Simulation summary

Measurements on Fe2O3 (α, corundum, R-3c) find an ordered moment of 5 μB (for Fe, approximate, neutron diffraction). Measurements on Fe2O3 (γ (spinel), Fd-3m) find a saturation magnetisation of 0.52 T. Calculations on Fe2O3 (I212121) with r²SCAN+U yield a largest site-resolved magnetic moment of 3.96 Bohr magnetons, a magnetization of 0.53 T and an E(lowest non-FM order) − E(FM) of -275 meV per magnetic atom.